Relaxed structures from a DFT study of these cases:
- a 2-atom Sb cluster on bare InP(110)
- a single Sb adatom on bare InP(110)
- a 3-atom Sb cluster on bare InP(110)
- a 4-atom Sb cluster on bare InP(110)
- a 5-atom Sb cluster on bare InP(110)
- a 6-atom Sb cluster on bare InP(110)

They can include metastable forms and reference structures, such as a clean host or a free molecule. Learned potentials proposed many of the starting structures, and made any amorphous part.

A slab (In30P30Sb, net moment 1 μB), relaxed in r2SCAN+rVV10 with the first 24 atoms held:
61
Lattice="12.4857 0 0 0 11.7716 0 0 0 27.3" pbc="T T F"
P 2.081 1.657 2.001
P 6.243 1.657 2.001
P 10.405 1.657 2.001
P 2.081 7.543 2.001
P 6.243 7.543 2.001
P 10.405 7.543 2.001
In 0 0.414 2.651
In 4.162 0.414 2.651
In 8.324 0.414 2.651
In 0 6.3 2.651
In 4.162 6.3 2.651
In 8.324 6.3 2.651
In 2.081 2.927 4.232
In 6.243 2.927 4.232
In 10.405 2.927 4.232
In 2.081 8.813 4.232
In 6.243 8.813 4.232
In 10.405 8.813 4.232
P 0 4.406 4.312
P 4.162 4.406 4.312
P 8.324 4.406 4.312
P 0 10.292 4.312
P 4.162 10.292 4.312
P 8.324 10.292 4.312
P 2.082 7.303 6.318
In 8.324 0.038 6.391
In 4.185 0.064 6.363
In 12.463 0.064 6.363
P 2.082 1.534 6.391
P 6.252 1.557 6.415
P 10.396 1.557 6.414
In 8.325 5.825 6.433
In 4.197 5.855 6.406
In 12.453 5.854 6.406
P 6.264 7.362 6.384
P 10.386 7.362 6.384
In 2.082 8.903 8.268
P 4.176 10.318 8.372
P 12.472 10.317 8.371
P 8.324 4.34 8.547
P 0.016 4.422 8.538
P 4.146 4.424 8.539
In 6.245 8.848 8.48
In 10.403 8.849 8.479
P 8.324 10.312 8.454
In 2.082 2.87 8.596
In 6.202 2.853 8.672
In 10.447 2.851 8.672
In 8.323 6.309 10.109
In 4.285 6.375 10.123
In 12.36 6.373 10.121
In 8.324 0.368 10.212
In 0.105 0.093 10.397
In 4.058 0.098 10.395
P 2.079 7.64 10.558
P 6.171 1.49 10.842
P 10.479 1.488 10.841
P 2.08 1.645 10.799
P 6.299 7.653 10.778
P 10.348 7.653 10.778
Sb 2.082 9.924 11.783

A slab (In30P30Sb, net moment 1 μB), relaxed in PBEsol with the first 24 atoms held:
61
Lattice="12.4857 0 0 0 11.7716 0 0 0 27.3" pbc="T T F"
P 2.081 1.657 2.001
P 6.243 1.657 2.001
P 10.405 1.657 2.001
P 2.081 7.543 2.001
P 6.243 7.543 2.001
P 10.405 7.543 2.001
In 0 0.414 2.651
In 4.162 0.414 2.651
In 8.324 0.414 2.651
In 0 6.3 2.651
In 4.162 6.3 2.651
In 8.324 6.3 2.651
In 2.081 2.927 4.232
In 6.243 2.927 4.232
In 10.405 2.927 4.232
In 2.081 8.813 4.232
In 6.243 8.813 4.232
In 10.405 8.813 4.232
P 0 4.406 4.312
P 4.162 4.406 4.312
P 8.324 4.406 4.312
P 0 10.292 4.312
P 4.162 10.292 4.312
P 8.324 10.292 4.312
P 2.081 7.303 6.313
In 8.324 0.044 6.384
In 4.186 0.071 6.354
In 12.461 0.071 6.354
P 2.081 1.534 6.388
P 6.253 1.561 6.412
P 10.395 1.56 6.412
In 8.324 5.831 6.427
In 4.196 5.86 6.402
In 12.452 5.86 6.402
P 6.264 7.363 6.378
P 10.384 7.363 6.378
In 2.081 8.906 8.26
P 4.178 10.318 8.357
P 8.324 10.314 8.445
P 12.47 10.318 8.357
P 8.324 4.338 8.532
P 0.02 4.423 8.531
P 4.142 4.423 8.531
In 6.246 8.851 8.468
In 10.402 8.851 8.468
In 2.081 2.866 8.593
In 6.2 2.859 8.665
In 10.448 2.858 8.665
In 8.324 6.319 10.075
In 4.285 6.393 10.094
In 12.361 6.392 10.094
In 8.324 0.386 10.184
In 0.103 0.096 10.373
In 4.06 0.099 10.371
P 2.08 7.661 10.553
P 6.167 1.494 10.831
P 10.482 1.493 10.831
P 2.081 1.64 10.797
P 6.304 7.661 10.764
P 10.343 7.661 10.764
Sb 2.081 9.959 11.733

A slab (In30P30Sb, net moment 1 μB), relaxed in rev-vdW-DF2 with the first 24 atoms held:
61
Lattice="12.4857 0 0 0 11.7716 0 0 0 27.3" pbc="T T F"
P 2.081 1.657 2.001
P 6.243 1.657 2.001
P 10.405 1.657 2.001
P 2.081 7.543 2.001
P 6.243 7.543 2.001
P 10.405 7.543 2.001
In 0 0.414 2.651
In 4.162 0.414 2.651
In 8.324 0.414 2.651
In 0 6.3 2.651
In 4.162 6.3 2.651
In 8.324 6.3 2.651
In 2.081 2.927 4.232
In 6.243 2.927 4.232
In 10.405 2.927 4.232
In 2.081 8.813 4.232
In 6.243 8.813 4.232
In 10.405 8.813 4.232
P 0 4.406 4.312
P 4.162 4.406 4.312
P 8.324 4.406 4.312
P 0 10.292 4.312
P 4.162 10.292 4.312
P 8.324 10.292 4.312
P 2.082 7.309 6.347
In 8.324 0.031 6.422
In 4.186 0.055 6.396
In 12.462 0.055 6.396
P 2.081 1.54 6.421
P 6.252 1.566 6.447
P 10.396 1.566 6.447
In 4.198 5.848 6.439
In 12.451 5.848 6.439
P 6.264 7.371 6.415
P 10.384 7.371 6.415
In 8.324 5.819 6.465
In 2.081 8.89 8.333
P 4.176 10.327 8.439
P 12.472 10.327 8.438
In 6.243 8.832 8.547
In 10.405 8.832 8.546
P 8.324 10.317 8.514
P 8.324 4.341 8.601
P 0.017 4.42 8.593
P 4.145 4.421 8.593
In 2.082 2.845 8.666
In 6.203 2.834 8.743
In 10.446 2.832 8.742
In 8.323 6.298 10.211
In 4.293 6.358 10.23
In 12.353 6.357 10.229
In 8.324 0.358 10.322
In 0.105 0.077 10.515
In 4.058 0.08 10.514
P 2.08 7.652 10.659
P 2.081 1.669 10.918
P 6.303 7.679 10.894
P 10.345 7.679 10.894
P 6.167 1.511 10.963
P 10.482 1.51 10.963
Sb 2.08 9.922 11.918

A slab (In30P30Sb2), relaxed in r2SCAN+rVV10 with the first 24 atoms held:
62
Lattice="12.4857 0 0 0 11.7716 0 0 0 27.3" pbc="T T F"
P 2.081 1.657 2.001
P 6.243 1.657 2.001
P 10.405 1.657 2.001
P 2.081 7.543 2.001
P 6.243 7.543 2.001
P 10.405 7.543 2.001
In 0 0.414 2.651
In 4.162 0.414 2.651
In 8.324 0.414 2.651
In 0 6.3 2.651
In 4.162 6.3 2.651
In 8.324 6.3 2.651
In 2.081 2.927 4.232
In 6.243 2.927 4.232
In 10.405 2.927 4.232
In 2.081 8.813 4.232
In 6.243 8.813 4.232
In 10.405 8.813 4.232
P 0 4.406 4.312
P 4.162 4.406 4.312
P 8.324 4.406 4.312
P 0 10.292 4.312
P 4.162 10.292 4.312
P 8.324 10.292 4.312
P 10.406 1.449 6.348
P 2.106 1.491 6.393
P 6.253 1.483 6.387
In 0.016 5.916 6.382
In 4.153 5.907 6.4
In 8.296 5.946 6.365
P 2.079 7.429 6.404
P 6.223 7.425 6.405
P 10.413 7.404 6.396
In 4.187 11.745 6.412
In 8.315 11.727 6.421
In 0.027 11.766 6.402
In 10.35 3.008 8.354
P 8.282 4.437 8.369
P 12.464 4.423 8.425
In 6.229 2.948 8.507
In 2.061 2.956 8.511
P 4.142 4.424 8.482
P 8.366 10.217 8.523
P 4.222 10.255 8.5
In 2.096 8.831 8.586
In 10.504 8.751 8.589
P 0.007 10.364 8.553
In 6.298 8.683 8.675
In 4.114 0.407 10.111
In 8.155 0.377 10.103
In 0.033 0.525 10.19
In 4.146 6.294 10.201
In 0.051 6.124 10.291
In 8.325 5.808 10.51
P 10.262 1.722 10.607
P 6.168 1.702 10.778
P 2.098 1.756 10.808
P 10.266 7.498 10.825
P 2.063 7.562 10.778
P 6.297 7.366 10.869
Sb 9.337 3.592 12.28
Sb 11.126 5.704 12.673

A slab (In30P30Sb2), relaxed in r2SCAN+rVV10 with the first 24 atoms held:
62
Lattice="12.4857 0 0 0 11.7716 0 0 0 27.3" pbc="T T F"
P 2.081 1.657 2.001
P 6.243 1.657 2.001
P 10.405 1.657 2.001
P 2.081 7.543 2.001
P 6.243 7.543 2.001
P 10.405 7.543 2.001
In 0 0.414 2.651
In 4.162 0.414 2.651
In 8.324 0.414 2.651
In 0 6.3 2.651
In 4.162 6.3 2.651
In 8.324 6.3 2.651
In 2.081 2.927 4.232
In 6.243 2.927 4.232
In 10.405 2.927 4.232
In 2.081 8.813 4.232
In 6.243 8.813 4.232
In 10.405 8.813 4.232
P 0 4.406 4.312
P 4.162 4.406 4.312
P 8.324 4.406 4.312
P 0 10.292 4.312
P 4.162 10.292 4.312
P 8.324 10.292 4.312
In 0.004 0 6.393
In 4.165 0 6.397
P 2.086 1.499 6.387
P 6.247 1.504 6.393
P 10.407 1.497 6.386
In 0.004 5.922 6.371
In 4.166 5.897 6.394
In 8.325 5.897 6.394
P 2.092 7.404 6.39
P 6.246 7.402 6.397
P 10.401 7.403 6.391
In 8.325 11.77 6.398
P 0.002 4.436 8.412
In 2.063 2.948 8.518
In 6.243 2.938 8.538
In 10.425 2.95 8.512
P 4.16 4.41 8.477
P 8.328 4.409 8.476
P 0.001 10.268 8.467
P 4.148 10.291 8.486
P 8.338 10.287 8.486
In 2.075 8.774 8.58
In 6.242 8.817 8.562
In 10.412 8.773 8.581
In 0.004 0.389 10.107
In 4.175 0.428 10.13
In 8.303 0.426 10.128
In 4.153 6.298 10.153
In 8.324 6.298 10.151
In 12.48 6.136 10.299
P 2.061 1.668 10.761
P 6.241 1.688 10.79
P 10.427 1.664 10.751
P 2.064 7.511 10.803
P 6.24 7.539 10.787
P 10.412 7.513 10.803
Sb 12.418 3.841 12.317
Sb 12.353 3.954 14.817

A slab (In30P30Sb2), relaxed in r2SCAN+rVV10 with the first 24 atoms held:
62
Lattice="12.4857 0 0 0 11.7716 0 0 0 27.3" pbc="T T F"
P 2.081 1.657 2.001
P 6.243 1.657 2.001
P 10.405 1.657 2.001
P 2.081 7.543 2.001
P 6.243 7.543 2.001
P 10.405 7.543 2.001
In 0 0.414 2.651
In 4.162 0.414 2.651
In 8.324 0.414 2.651
In 0 6.3 2.651
In 4.162 6.3 2.651
In 8.324 6.3 2.651
In 2.081 2.927 4.232
In 6.243 2.927 4.232
In 10.405 2.927 4.232
In 2.081 8.813 4.232
In 6.243 8.813 4.232
In 10.405 8.813 4.232
P 0 4.406 4.312
P 4.162 4.406 4.312
P 8.324 4.406 4.312
P 0 10.292 4.312
P 4.162 10.292 4.312
P 8.324 10.292 4.312
P 6.248 7.332 6.342
In 0.011 0.023 6.395
In 4.152 0.041 6.371
In 8.35 0.065 6.36
P 2.085 1.545 6.401
P 6.238 1.525 6.399
P 10.428 1.54 6.402
In 8.336 5.839 6.418
In 4.143 5.879 6.397
In 12.467 5.853 6.412
P 2.062 7.37 6.386
P 10.402 7.364 6.382
In 6.299 8.896 8.34
P 4.186 10.304 8.401
P 8.37 10.318 8.353
P 8.276 4.332 8.518
P 12.426 4.374 8.507
P 4.155 4.478 8.547
In 2.102 8.841 8.494
In 10.422 8.834 8.491
P 0.023 10.308 8.471
In 2.067 2.947 8.581
In 6.137 2.86 8.604
In 10.349 2.804 8.666
In 0.04 6.307 10.106
In 8.488 6.265 10.091
In 0.02 0.409 10.185
In 4.12 6.413 10.18
In 4.1 0.206 10.282
In 8.333 11.688 10.49
P 6.379 7.611 10.586
P 6.397 1.597 10.823
P 2.106 1.667 10.766
P 10.468 7.598 10.767
P 2.061 7.653 10.794
P 10.355 1.476 10.851
Sb 7.288 9.485 12.252
Sb 5.497 11.592 12.655

A slab (In30P30Sb2), relaxed in r2SCAN+rVV10 with the first 24 atoms held:
62
Lattice="12.4857 0 0 0 11.7716 0 0 0 27.3" pbc="T T F"
P 2.081 1.657 2.001
P 6.243 1.657 2.001
P 10.405 1.657 2.001
P 2.081 7.543 2.001
P 6.243 7.543 2.001
P 10.405 7.543 2.001
In 0 0.414 2.651
In 4.162 0.414 2.651
In 8.324 0.414 2.651
In 0 6.3 2.651
In 4.162 6.3 2.651
In 8.324 6.3 2.651
In 2.081 2.927 4.232
In 6.243 2.927 4.232
In 10.405 2.927 4.232
In 2.081 8.813 4.232
In 6.243 8.813 4.232
In 10.405 8.813 4.232
P 0 4.406 4.312
P 4.162 4.406 4.312
P 8.324 4.406 4.312
P 0 10.292 4.312
P 4.162 10.292 4.312
P 8.324 10.292 4.312
In 8.325 0.096 6.339
P 10.41 7.298 6.306
In 0.01 0.027 6.383
In 4.136 0.051 6.374
P 2.06 1.55 6.397
P 6.222 1.538 6.398
P 10.432 1.541 6.396
In 0.024 5.841 6.419
In 4.175 5.84 6.42
P 2.096 7.358 6.396
P 6.241 7.351 6.365
In 8.305 5.829 6.461
In 10.385 8.886 8.257
In 6.275 8.974 8.338
P 8.359 10.363 8.335
P 4.142 10.339 8.441
P 4.207 4.304 8.495
In 2.09 8.841 8.492
P 0.011 10.307 8.452
In 2.055 2.93 8.586
P 8.329 4.319 8.551
P 12.434 4.432 8.565
In 6.321 2.743 8.692
In 10.384 2.809 8.652
In 3.985 6.216 10.082
In 0.027 0.399 10.178
In 4.221 0.392 10.194
In 0.052 6.394 10.164
P 6.2 7.387 10.305
P 10.281 7.553 10.423
In 8.297 5.932 10.478
In 8.481 11.593 10.561
P 10.402 1.525 10.84
P 2.12 1.633 10.795
P 2.094 7.648 10.814
P 6.4 1.393 10.869
Sb 9.426 9.21 12.227
Sb 7.214 7.463 12.683

A slab (In30P30Sb2, net moment 2 μB), relaxed in r2SCAN+rVV10 with the first 24 atoms held:
62
Lattice="12.4857 0 0 0 11.7716 0 0 0 27.3" pbc="T T F"
P 2.081 1.657 2.001
P 6.243 1.657 2.001
P 10.405 1.657 2.001
P 2.081 7.543 2.001
P 6.243 7.543 2.001
P 10.405 7.543 2.001
In 0 0.414 2.651
In 4.162 0.414 2.651
In 8.324 0.414 2.651
In 0 6.3 2.651
In 4.162 6.3 2.651
In 8.324 6.3 2.651
In 2.081 2.927 4.232
In 6.243 2.927 4.232
In 10.405 2.927 4.232
In 2.081 8.813 4.232
In 6.243 8.813 4.232
In 10.405 8.813 4.232
P 0 4.406 4.312
P 4.162 4.406 4.312
P 8.324 4.406 4.312
P 0 10.292 4.312
P 4.162 10.292 4.312
P 8.324 10.292 4.312
P 2.081 1.414 6.309
P 6.265 1.488 6.39
P 10.384 1.488 6.39
In 4.177 5.941 6.371
In 8.324 5.916 6.392
In 12.471 5.94 6.372
P 2.081 7.423 6.393
P 6.251 7.432 6.41
P 10.398 7.431 6.41
In 4.204 11.749 6.398
In 8.324 11.72 6.43
In 12.445 11.749 6.398
In 2.083 2.99 8.27
P 0.001 4.428 8.395
P 4.162 4.428 8.393
In 6.24 2.965 8.498
In 10.409 2.964 8.498
P 8.324 4.423 8.463
P 8.323 10.231 8.538
P 0.003 10.304 8.514
P 4.16 10.306 8.514
In 2.082 8.783 8.591
In 6.209 8.735 8.659
In 10.438 8.736 8.657
In 8.324 0.419 10.113
In 4.306 0.453 10.124
In 12.342 0.452 10.123
In 8.322 6.26 10.21
In 0.116 6.038 10.372
In 4.042 6.03 10.376
P 2.082 1.675 10.528
P 6.298 1.757 10.791
P 10.351 1.756 10.791
P 6.173 7.389 10.839
P 10.47 7.392 10.837
P 2.08 7.574 10.787
Sb 2.084 3.946 11.787
Sb 2.115 2.911 14.338

A slab (In30P30Sb2), relaxed in PBEsol with the first 24 atoms held:
62
Lattice="12.4857 0 0 0 11.7716 0 0 0 27.3" pbc="T T F"
P 2.081 1.657 2.001
P 6.243 1.657 2.001
P 10.405 1.657 2.001
P 2.081 7.543 2.001
P 6.243 7.543 2.001
P 10.405 7.543 2.001
In 0 0.414 2.651
In 4.162 0.414 2.651
In 8.324 0.414 2.651
In 0 6.3 2.651
In 4.162 6.3 2.651
In 8.324 6.3 2.651
In 2.081 2.927 4.232
In 6.243 2.927 4.232
In 10.405 2.927 4.232
In 2.081 8.813 4.232
In 6.243 8.813 4.232
In 10.405 8.813 4.232
P 0 4.406 4.312
P 4.162 4.406 4.312
P 8.324 4.406 4.312
P 0 10.292 4.312
P 4.162 10.292 4.312
P 8.324 10.292 4.312
P 6.247 7.333 6.336
In 0.011 0.029 6.388
In 4.151 0.047 6.364
In 8.351 0.071 6.352
P 2.085 1.548 6.397
P 6.238 1.526 6.393
P 10.428 1.542 6.398
In 8.335 5.845 6.412
In 4.141 5.886 6.39
In 12.466 5.861 6.405
P 2.06 7.374 6.381
P 10.401 7.366 6.376
In 6.299 8.894 8.332
P 8.369 10.318 8.34
P 4.187 10.304 8.389
P 8.275 4.327 8.504
P 12.426 4.375 8.493
P 4.152 4.479 8.532
In 2.101 8.845 8.483
In 10.421 8.837 8.48
P 0.022 10.309 8.46
In 6.133 2.862 8.592
In 2.066 2.951 8.572
In 10.352 2.808 8.655
In 0.032 6.322 10.073
In 8.488 6.275 10.057
In 4.114 6.428 10.146
In 4.115 0.227 10.244
In 0.025 0.425 10.152
In 8.341 11.699 10.461
P 6.378 7.609 10.574
P 10.36 1.483 10.839
P 6.412 1.608 10.811
P 2.115 1.67 10.754
P 10.461 7.61 10.755
P 2.053 7.659 10.779
Sb 7.307 9.484 12.21
Sb 5.524 11.592 12.615

A slab (In30P30Sb2), relaxed in rev-vdW-DF2 with the first 24 atoms held:
62
Lattice="12.4857 0 0 0 11.7716 0 0 0 27.3" pbc="T T F"
P 2.081 1.657 2.001
P 6.243 1.657 2.001
P 10.405 1.657 2.001
P 2.081 7.543 2.001
P 6.243 7.543 2.001
P 10.405 7.543 2.001
In 0 0.414 2.651
In 4.162 0.414 2.651
In 8.324 0.414 2.651
In 0 6.3 2.651
In 4.162 6.3 2.651
In 8.324 6.3 2.651
In 2.081 2.927 4.232
In 6.243 2.927 4.232
In 10.405 2.927 4.232
In 2.081 8.813 4.232
In 6.243 8.813 4.232
In 10.405 8.813 4.232
P 0 4.406 4.312
P 4.162 4.406 4.312
P 8.324 4.406 4.312
P 0 10.292 4.312
P 4.162 10.292 4.312
P 8.324 10.292 4.312
In 0.01 0.014 6.43
In 4.15 0.032 6.401
In 8.349 0.054 6.395
P 6.237 1.53 6.427
P 10.428 1.546 6.435
P 2.083 1.552 6.433
In 4.144 5.876 6.43
In 12.465 5.856 6.441
P 6.251 7.341 6.374
P 2.063 7.383 6.42
P 10.396 7.377 6.418
In 8.336 5.827 6.456
In 6.306 8.88 8.413
P 8.368 10.343 8.44
P 0.022 10.315 8.54
P 4.192 10.316 8.468
In 2.063 2.941 8.642
P 8.267 4.306 8.57
P 12.421 4.382 8.555
P 4.157 4.479 8.6
In 2.105 8.83 8.567
In 10.414 8.823 8.566
In 6.122 2.814 8.685
In 10.355 2.783 8.735
In 8.496 6.225 10.192
In 0.035 6.298 10.21
In 0.034 0.408 10.3
In 4.106 6.392 10.298
In 4.114 0.223 10.37
In 8.338 11.7 10.612
P 6.386 7.598 10.685
P 2.123 1.708 10.878
P 10.459 7.613 10.885
P 2.052 7.679 10.914
P 10.365 1.51 10.98
P 6.424 1.659 10.997
Sb 7.324 9.461 12.367
Sb 5.491 11.572 12.772

A slab (In30P30Sb2, net moment 2 μB), relaxed in PBEsol with the first 24 atoms held:
62
Lattice="12.4857 0 0 0 11.7716 0 0 0 27.3" pbc="T T F"
P 2.081 1.657 2.001
P 6.243 1.657 2.001
P 10.405 1.657 2.001
P 2.081 7.543 2.001
P 6.243 7.543 2.001
P 10.405 7.543 2.001
In 0 0.414 2.651
In 4.162 0.414 2.651
In 8.324 0.414 2.651
In 0 6.3 2.651
In 4.162 6.3 2.651
In 8.324 6.3 2.651
In 2.081 2.927 4.232
In 6.243 2.927 4.232
In 10.405 2.927 4.232
In 2.081 8.813 4.232
In 6.243 8.813 4.232
In 10.405 8.813 4.232
P 0 4.406 4.312
P 4.162 4.406 4.312
P 8.324 4.406 4.312
P 0 10.292 4.312
P 4.162 10.292 4.312
P 8.324 10.292 4.312
P 2.081 1.415 6.302
P 6.264 1.491 6.384
P 10.384 1.491 6.384
In 4.177 5.946 6.364
In 8.324 5.921 6.385
In 12.471 5.945 6.364
P 2.081 7.423 6.389
P 6.251 7.433 6.405
P 10.398 7.433 6.405
In 8.324 11.728 6.422
In 4.203 11.755 6.392
In 12.445 11.755 6.392
In 2.082 2.991 8.26
P 0.001 4.428 8.384
P 4.162 4.428 8.382
In 6.241 2.967 8.486
In 10.408 2.967 8.487
P 8.324 4.425 8.452
P 8.323 10.23 8.522
P 0.005 10.303 8.501
P 4.157 10.303 8.502
In 6.21 8.74 8.646
In 10.437 8.741 8.645
In 2.082 8.781 8.581
In 8.324 0.43 10.078
In 4.308 0.466 10.091
In 12.341 0.466 10.09
In 8.322 6.279 10.176
In 4.046 6.045 10.343
In 0.112 6.053 10.339
P 2.082 1.682 10.515
P 6.301 1.762 10.775
P 10.348 1.762 10.775
P 6.175 7.4 10.825
P 10.469 7.403 10.824
P 2.081 7.575 10.781
Sb 2.082 3.966 11.747
Sb 2.113 2.941 14.288

A slab (In30P30Sb2, net moment 2 μB), relaxed in rev-vdW-DF2 with the first 24 atoms held:
62
Lattice="12.4857 0 0 0 11.7716 0 0 0 27.3" pbc="T T F"
P 2.081 1.657 2.001
P 6.243 1.657 2.001
P 10.405 1.657 2.001
P 2.081 7.543 2.001
P 6.243 7.543 2.001
P 10.405 7.543 2.001
In 0 0.414 2.651
In 4.162 0.414 2.651
In 8.324 0.414 2.651
In 0 6.3 2.651
In 4.162 6.3 2.651
In 8.324 6.3 2.651
In 2.081 2.927 4.232
In 6.243 2.927 4.232
In 10.405 2.927 4.232
In 2.081 8.813 4.232
In 6.243 8.813 4.232
In 10.405 8.813 4.232
P 0 4.406 4.312
P 4.162 4.406 4.312
P 8.324 4.406 4.312
P 0 10.292 4.312
P 4.162 10.292 4.312
P 8.324 10.292 4.312
P 2.081 1.42 6.338
P 6.265 1.499 6.422
P 10.383 1.499 6.422
In 4.177 5.932 6.404
In 8.324 5.907 6.425
In 12.47 5.931 6.405
P 2.081 7.429 6.424
P 6.251 7.439 6.442
P 10.397 7.439 6.442
In 4.205 11.744 6.43
In 12.443 11.744 6.43
In 8.324 11.716 6.461
In 2.082 2.972 8.337
P 0.003 4.436 8.464
P 4.16 4.436 8.462
P 8.324 4.429 8.525
In 6.238 2.949 8.567
In 10.41 2.948 8.568
P 8.323 10.234 8.592
P 0.002 10.301 8.565
P 4.161 10.301 8.565
In 6.212 8.715 8.727
In 10.435 8.717 8.726
In 2.082 8.761 8.658
In 4.319 0.429 10.232
In 8.324 0.408 10.216
In 12.33 0.429 10.232
In 8.322 6.251 10.321
In 0.114 6.039 10.479
In 4.044 6.031 10.484
P 2.082 1.669 10.624
P 6.301 1.781 10.909
P 10.348 1.781 10.909
P 2.081 7.605 10.908
P 6.176 7.42 10.963
P 10.468 7.423 10.962
Sb 2.082 3.942 11.896
Sb 2.115 2.864 14.438

A slab (In30P30Sb3, net moment 1 μB), relaxed in r2SCAN+rVV10 with the first 24 atoms held:
63
Lattice="12.4857 0 0 0 11.7716 0 0 0 27.3" pbc="T T F"
P 2.081 1.657 2.001
P 6.243 1.657 2.001
P 10.405 1.657 2.001
P 2.081 7.543 2.001
P 6.243 7.543 2.001
P 10.405 7.543 2.001
In 0 0.414 2.651
In 4.162 0.414 2.651
In 8.324 0.414 2.651
In 0 6.3 2.651
In 4.162 6.3 2.651
In 8.324 6.3 2.651
In 2.081 2.927 4.232
In 6.243 2.927 4.232
In 10.405 2.927 4.232
In 2.081 8.813 4.232
In 6.243 8.813 4.232
In 10.405 8.813 4.232
P 0 4.406 4.312
P 4.162 4.406 4.312
P 8.324 4.406 4.312
P 0 10.292 4.312
P 4.162 10.292 4.312
P 8.324 10.292 4.312
P 2.072 1.432 6.336
P 6.273 1.472 6.367
P 10.363 1.461 6.375
In 8.338 5.909 6.402
In 12.474 5.925 6.402
In 4.179 5.959 6.363
P 2.076 7.431 6.409
P 6.266 7.424 6.404
P 10.412 7.434 6.413
In 8.308 11.698 6.432
In 4.193 11.77 6.384
In 12.448 11.758 6.403
In 2.094 3.003 8.324
P 4.191 4.387 8.317
P 12.452 4.376 8.403
In 6.262 2.94 8.466
In 10.383 2.928 8.474
P 8.325 4.431 8.484
In 2.084 8.909 8.534
P 8.29 10.231 8.547
P 4.203 10.312 8.495
In 10.417 8.766 8.642
P 12.477 10.37 8.566
In 6.191 8.676 8.674
In 4.351 0.439 10.106
In 8.358 0.417 10.123
In 12.425 0.544 10.19
In 8.258 6.287 10.234
P 2.029 7.181 10.366
In 4.114 5.649 10.516
In 12.301 5.829 10.491
P 2.213 1.73 10.593
P 6.328 1.759 10.782
P 10.369 1.781 10.807
P 10.382 7.472 10.819
P 6.064 7.323 10.852
Sb 3.055 3.542 12.305
Sb 1.746 7.541 12.846
Sb 0.652 4.898 13.06

A slab (In30P30Sb3, net moment 1 μB), relaxed in r2SCAN+rVV10 with the first 24 atoms held:
63
Lattice="12.4857 0 0 0 11.7716 0 0 0 27.3" pbc="T T F"
P 2.081 1.657 2.001
P 6.243 1.657 2.001
P 10.405 1.657 2.001
P 2.081 7.543 2.001
P 6.243 7.543 2.001
P 10.405 7.543 2.001
In 0 0.414 2.651
In 4.162 0.414 2.651
In 8.324 0.414 2.651
In 0 6.3 2.651
In 4.162 6.3 2.651
In 8.324 6.3 2.651
In 2.081 2.927 4.232
In 6.243 2.927 4.232
In 10.405 2.927 4.232
In 2.081 8.813 4.232
In 6.243 8.813 4.232
In 10.405 8.813 4.232
P 0 4.406 4.312
P 4.162 4.406 4.312
P 8.324 4.406 4.312
P 0 10.292 4.312
P 4.162 10.292 4.312
P 8.324 10.292 4.312
P 2.089 1.435 6.311
P 10.387 1.432 6.335
In 12.459 6.009 6.32
P 6.226 1.471 6.402
In 8.31 5.863 6.421
In 4.23 5.95 6.366
P 2.115 7.4 6.384
P 10.346 7.423 6.39
P 6.294 7.454 6.423
In 8.294 11.727 6.432
In 12.478 11.733 6.42
In 4.172 11.706 6.462
In 2.068 3.213 8.103
In 10.475 2.952 8.349
P 12.439 4.514 8.325
P 4.229 4.459 8.434
P 12.484 10.177 8.437
P 8.32 4.343 8.501
In 6.221 2.854 8.566
In 2.039 8.647 8.648
In 10.409 8.71 8.631
In 6.241 8.848 8.626
P 4.102 10.248 8.571
P 8.375 10.339 8.595
P 2.119 1.659 10.105
In 4.091 6.279 10.198
In 8.295 6.262 10.165
In 8.309 0.477 10.283
In 0.173 11.745 10.38
In 4.19 0.16 10.495
In 12.334 5.761 10.548
P 10.671 1.607 10.561
P 1.926 7.321 10.849
P 10.393 7.432 10.819
P 6.207 7.496 10.804
P 6.211 1.693 10.882
Sb 11.535 3.371 12.256
Sb 1.83 2.615 12.403
Sb 2.019 11.498 12.561

A slab (In30P30Sb3, net moment 1 μB), relaxed in r2SCAN+rVV10 with the first 24 atoms held:
63
Lattice="12.4857 0 0 0 11.7716 0 0 0 27.3" pbc="T T F"
P 2.081 1.657 2.001
P 6.243 1.657 2.001
P 10.405 1.657 2.001
P 2.081 7.543 2.001
P 6.243 7.543 2.001
P 10.405 7.543 2.001
In 0 0.414 2.651
In 4.162 0.414 2.651
In 8.324 0.414 2.651
In 0 6.3 2.651
In 4.162 6.3 2.651
In 8.324 6.3 2.651
In 2.081 2.927 4.232
In 6.243 2.927 4.232
In 10.405 2.927 4.232
In 2.081 8.813 4.232
In 6.243 8.813 4.232
In 10.405 8.813 4.232
P 0 4.406 4.312
P 4.162 4.406 4.312
P 8.324 4.406 4.312
P 0 10.292 4.312
P 4.162 10.292 4.312
P 8.324 10.292 4.312
P 6.244 7.343 6.315
In 4.125 0.046 6.366
In 8.363 0.046 6.366
P 2.045 1.518 6.391
P 6.244 1.496 6.384
P 10.443 1.518 6.391
In 0.001 5.875 6.41
In 4.134 5.882 6.408
In 8.354 5.883 6.408
P 2.073 7.389 6.396
P 10.415 7.39 6.396
In 0.001 11.731 6.424
In 6.244 9.005 8.217
P 4.106 10.322 8.435
P 8.381 10.323 8.436
In 6.243 2.923 8.529
P 0 4.405 8.506
P 4.167 4.408 8.475
P 8.319 4.408 8.475
P 0.001 10.22 8.507
In 2.09 2.925 8.554
In 10.396 2.925 8.554
In 2.103 8.727 8.599
In 10.385 8.729 8.6
In 0 0.383 10.124
In 4.164 0.396 10.149
In 8.321 0.397 10.149
In -0.001 6.271 10.216
P 6.242 7.536 10.267
In 4.13 6.013 10.455
In 8.354 6.015 10.451
P 2.076 1.637 10.78
P 10.409 1.637 10.78
P 6.242 1.652 10.767
P 2.108 7.489 10.853
P 10.377 7.49 10.854
Sb 6.243 9.096 12.196
Sb 6.241 4.992 12.297
Sb 6.238 7.169 14.062
